DFT results

[r2SCAN] AuLi2Zn (space group F-43m, cubic): resistivity at 300 K = 9.7 μΩ cm
[r2SCAN] Al3BP3As (space group Pmm2, orthorhombic), (001) plane strained biaxially by +1.5%: lattice constant a = 3.766 Å, lattice constant b = 7.634 Å, lattice constant c = 5.278 Å, density = 2.841 g/cm³, mean distance to the nearest neighbour = 2.221 Å, shortest distance from As to its first shell of neighbours = 2.404 Å
[r2SCAN] HfSn2PtS8 (space group C2/m, monoclinic): electron effective mass = 0.41 m_e
[HSE12s] TaNb3C3 (space group R3m, rhombohedral): density of states within about 0.2 eV of the Fermi level = 0.158 states/eV per atom
[r²SCANh] Sc2YAlN4 (space group P3m1, trigonal): theoretical band gap = 2.85 eV
[r²SCAN+D3(BJ)] Rb2TiBr6 (space group Fm-3m): volume = 31.4 Å³/atom
[HSE06] In3AlAs3Sb (space group Pmm2, orthorhombic), pressure: 2 GPa: theoretical band gap = 0.64 eV
[PET-OMAD-S (machine-learned potential)] TiAuZnSn (space group Pmmm) (remark: without LO-TO splitting): highest zone-center phonon = 252 cm-1
[r2SCAN] CoCr2SnO6 (space group R3, rhombohedral): largest spin moment on one atom = 2.599 μB
[PBEsol] CsRb2I3 (space group P-3m1): bulk modulus = 11 GPa
[EAM (force field)] Au3Cu5 (space group Cmmm, orthorhombic), (001) plane strained biaxially by +2.4%: energy relative to the unstrained cell = 6.263 meV/atom, mean in-plane stress, positive in tension = 2.882 GPa
[HSE06] La3In2Si (space group P-3m1, trigonal): formation energy = -0.59 eV/atom